First-principles data

With rev-vdW-DF2, we obtain for a parallel-aligned InSe homobilayer halfway along the AbbA BccB to AbbA CaaC switching pathway (stacking written from the bottom layer up, anion sites capitalized) (remark: not checked against measurements; sensitive to the choice of valence shells) an energy referenced to the AbbA BccB configuration of 19.81 meV per unit cell and an interlayer gap Δz between the interfacial atomic planes of 3.151 angstrom.
With RPBE//r2SCAN+rVV10, we obtain for the reaction Mn(CH3)2* → Mn vacancy + Mn(CH3)2(g) at a top Mn atom (originally bonded to 5 Cl) on (101̄4) surface of MnCl₂ (1.58 nm² surface cell) (remark: not checked against measurements; a state may be metastable) an energy required for desorption of the etch product of 0.22 eV.